First-principles data

## Mo<sub>4</sub>Lu<sub>2</sub>O<sub>15</sub> (P2<sub>1</sub>/c)
r²SCAN results
Mo–O nearest-neighbor distance: 1.74 Å
Lu–O nearest-neighbor distance: 2.21 Å

## VCrNi6 (Amm2)
r²SCAN results
V–Ni nearest-neighbor distance: 2.42 Å
Cr–Ni nearest-neighbor distance: 2.47 Å
shortest Ni–Ni distance: 2.48 Å

## TcAgKCl<sub>6</sub> (P-31c)
r²SCAN+rVV10 results
Tc–Cl nearest-neighbor distance: 2.36 Å
Ag–Cl nearest-neighbor distance: 2.73 Å
K–Cl nearest-neighbor distance: 3.06 Å

## In<sub>2</sub>ZnSe<sub>2</sub>S<sub>2</sub> (C2)
r²SCAN+rVV10 results
Zn–S nearest-neighbor distance: 2.34 Å
Zn–Se nearest-neighbor distance: 2.46 Å
In–S nearest-neighbor distance: 2.49 Å